Q: What does rev-vdW-DF2 give for aluminium monosulfide (AlS) [R3m, rhombohedral]?
A: The calculated density is 2.25 g/cc and the decomposition energy (negative if stable) is 21 meV per atom.

Q: What does r2SCAN meta-GGA give for AgZn2InS4 [I-4, tetragonal]?
A: The calculated density is 4.57 g/cc, the decomposition energy (negative if stable) is 13 meV per atom and the cohesive energy (E_coh) is 3.27 eV atom⁻¹.

Task: estimate the r2SCAN meta-GGA result for rocksalt protactinium mononitride.
Answer: calculated density 13.46 g/cc, decomposition energy (negative if stable) -160 meV per atom, cohesive energy (E_coh) 7.32 eV atom⁻¹ and D(EF) 0.55 per eV per atom

Task: estimate the r2SCAN+rVV10 result for Mg2CdO3 [I4/mmm, tetragonal].
Answer: calculated density 5.37 g/cc, decomposition energy (negative if stable) 122 meV per atom and cohesive energy (E_coh) 4.58 eV atom⁻¹

Q: What does r2SCAN+U give for Sc4GeTe4 [C2/m, monoclinic]?
A: The calculated density is 5.21 g/cc, the decomposition energy (negative if stable) is 4 meV per atom and the D(EF) is 0.07 per eV per atom.

Task: estimate the r2SCAN+rVV10 result for InGeSe [R-3m, rhombohedral].
Answer: calculated density 5.41 g/cc, decomposition energy (negative if stable) 6 meV per atom and cohesive energy (E_coh) 3.57 eV atom⁻¹

Task: estimate the r2SCAN+rVV10 result for BaSbO2Br [Cmcm].
Answer: calculated density 5.66 g/cc, decomposition energy (negative if stable) -73 meV per atom and cohesive energy (E_coh) 4.70 eV atom⁻¹

Task: estimate the r2SCAN meta-GGA result for Sc8HfN6 [R-3, rhombohedral].
Answer: calculated density 4.88 g/cc, decomposition energy (negative if stable) 29 meV per atom, cohesive energy (E_coh) 6.22 eV atom⁻¹ and D(EF) 0.33 per eV per atom

Task: estimate the r2SCAN+rVV10 result for Zr2CuSb3 [P-4m2, tetragonal].
Answer: calculated density 7.72 g/cc, decomposition energy (negative if stable) 69 meV per atom, cohesive energy (E_coh) 4.63 eV atom⁻¹ and D(EF) 0.46 per eV per atom

Task: estimate the r2SCAN meta-GGA result for Zr5CoIn3 [P63/mcm].
Answer: calculated density 7.42 g/cc, decomposition energy (negative if stable) 37 meV per atom, cohesive energy (E_coh) 4.83 eV atom⁻¹ and D(EF) 0.89 per eV per atom

Task: estimate the rev-vdW-DF2 result for Cu3HfTe4 [Pmc2_1, orthorhombic].
Answer: calculated density 7.45 g/cc and D(EF) 0.302 per eV per atom

Experimentally, Li5AlO4 (phase not stated) has a density of 2.22 g/cm³.
Q: What does r2SCAN meta-GGA give for alpha-pentalithium aluminate?
A: The calculated density is 2.28 g/cc, the decomposition energy (negative if stable) is -19 meV per atom and the cohesive energy (E_coh) is 4.67 eV atom⁻¹.

Task: estimate the r2SCAN meta-GGA result for NaYW2O8 [I-4, tetragonal].
Answer: calculated density 6.66 g/cc, decomposition energy (negative if stable) -25 meV per atom and cohesive energy (E_coh) 6.40 eV atom⁻¹

In the lab, Au (Fm-3m) shows a density of 19.32 g/cm³ (fcc, 273 K).
Task: estimate the revTPSS result for fcc gold.
Answer: calculated density 19.26 g/cc and D(EF) 0.28 per eV per atom

In experiments on MgIn2S4 (Fd-3m), the density is 4.132 g/cm³ (spinel, X-ray density).
Q: What does r2SCAN+rVV10 give for MgIn2S4 [Fd-3m]?
A: The calculated density is 4.07 g/cc, the decomposition energy (negative if stable) is -10 meV per atom and the cohesive energy (E_coh) is 3.83 eV atom⁻¹.

Task: estimate the r2SCAN+D4 result for ordered Hf0.5Zr0.5Se0.5S2.5 [Pm, monoclinic].
Answer: calculated density 4.91 g/cc and decomposition energy (negative if stable) 13 meV per atom

Q: What does r2SCAN meta-GGA give for Ca2LaCu6 [P6/mmm, hexagonal]?
A: The calculated density is 5.56 g/cc, the decomposition energy (negative if stable) is 30 meV per atom, the cohesive energy (E_coh) is 3.61 eV atom⁻¹ and the D(EF) is 0.59 per eV per atom.

Measurements on CaMg(PO4)F (C2/c) find a density of 3.27 g/cm³ (isokite).
Q: What does r2SCAN meta-GGA give for isokite (CaMg(PO4)F)?
A: The calculated density is 3.26 g/cc, the decomposition energy (negative if stable) is -6 meV per atom and the cohesive energy (E_coh) is 5.66 eV atom⁻¹.

Q: What does r2SCAN meta-GGA give for Hf2IrN2 [I4/mmm, tetragonal]?
A: The calculated density is 15.62 g/cc, the decomposition energy (negative if stable) is 44 meV per atom and the D(EF) is 0.28 per eV per atom.

Q: What does r2SCAN meta-GGA give for Ca3SnH2 [Cmcm, orthorhombic]?
A: The calculated density is 3.04 g/cc, the decomposition energy (negative if stable) is -29 meV per atom and the cohesive energy (E_coh) is 3.11 eV atom⁻¹.

In the lab, GeO2 (phase not stated) shows a cohesive energy of 5.01 eV per atom (heats of formation). In the lab, GeO2 (tetragonal, P42/mnm) shows a density of 6.239 g/cm³ (298 K).
Task: estimate the r2SCAN meta-GGA result for α-PbO2-type germanium oxide [Pbcn, orthorhombic].
Answer: calculated density 6.31 g/cc, decomposition energy (negative if stable) 36 meV per atom and cohesive energy (E_coh) 4.93 eV atom⁻¹

Q: What does r2SCAN meta-GGA give for Fe2CoAl [Immm]?
A: The calculated density is 6.92 g/cc, the decomposition energy (negative if stable) is 51 meV per atom, the cohesive energy (E_coh) is 4.65 eV atom⁻¹ and the D(EF) is 0.57 per eV per atom.

Q: What does r2SCAN+rVV10 give for Hf2CuSi4 [Cmcm, orthorhombic]?
A: The calculated density is 8.20 g/cc, the decomposition energy (negative if stable) is -3 meV per atom, the cohesive energy (E_coh) is 5.82 eV atom⁻¹ and the D(EF) is 0.25 per eV per atom.

Experimentally, ZnAl2Te4 (I-4) has a density of 4.95 g/cm³ (defect chalcopyrite, structure assignment uncertain).
Q: What does r2SCAN+rVV10 give for zinc aluminum telluride (ZnAl2Te4) [I-4, tetragonal]?
A: The calculated density is 4.91 g/cc, the decomposition energy (negative if stable) is -24 meV per atom and the cohesive energy (E_coh) is 3.29 eV atom⁻¹.

Task: estimate the r2SCAN meta-GGA result for MnCoAl2 [P4/mmm, tetragonal].
Answer: calculated density 5.63 g/cc, decomposition energy (negative if stable) 20 meV per atom, cohesive energy (E_coh) 4.19 eV atom⁻¹ and D(EF) 0.33 per eV per atom

Q: What does r2SCAN meta-GGA give for Zr5NbC6 [C2/m]?
A: The calculated density is 6.76 g/cc, the decomposition energy (negative if stable) is -7 meV per atom, the cohesive energy (E_coh) is 7.67 eV atom⁻¹ and the D(EF) is 0.18 per eV per atom.

Measurements on Ag3Al (Mn type (cP20), P4332) find a density of 8.7 g/cm³.
Q: What does r2SCAN meta-GGA give for Ag3Al [P6_3/mmc, hexagonal]?
A: The calculated density is 8.74 g/cc, the decomposition energy (negative if stable) is 34 meV per atom, the cohesive energy (E_coh) is 3.08 eV atom⁻¹ and the D(EF) is 0.31 per eV per atom.

Task: estimate the r2SCAN+rVV10 result for Ge(OH)Cl [C2/m, monoclinic].
Answer: calculated density 3.38 g/cc, decomposition energy (negative if stable) 96 meV per atom and cohesive energy (E_coh) 3.67 eV atom⁻¹

In experiments on ThB6 (Pm-3m), the density is 7.12 g/cm³ (CaB6 type, X-ray density) and the cohesive energy is 6.26 eV per atom (cubic, atomization energy from thermochemical data at 298 K).
Task: estimate the r2SCAN meta-GGA result for thorium hexaboride (ThB6) [Pm-3m, cubic].
Answer: calculated density 7.11 g/cc, decomposition energy (negative if stable) -31 meV per atom, cohesive energy (E_coh) 6.68 eV atom⁻¹ and D(EF) 0.20 per eV per atom

Task: estimate the r2SCAN meta-GGA result for Sc3RhO [Cmcm].
Answer: calculated density 5.24 g/cc, decomposition energy (negative if stable) 24 meV per atom, cohesive energy (E_coh) 5.78 eV atom⁻¹ and D(EF) 0.80 per eV per atom

Task: estimate the r2SCAN meta-GGA result for BaSrAuSi3 [Fmmm, orthorhombic].
Answer: calculated density 5.61 g/cc, decomposition energy (negative if stable) 6 meV per atom, cohesive energy (E_coh) 4.21 eV atom⁻¹ and D(EF) 0.13 per eV per atom

Task: estimate the r2SCAN+rVV10 result for CdBe2Se3 [Fdd2, orthorhombic].
Answer: calculated density 5.02 g/cc, decomposition energy (negative if stable) 47 meV per atom and cohesive energy (E_coh) 3.69 eV atom⁻¹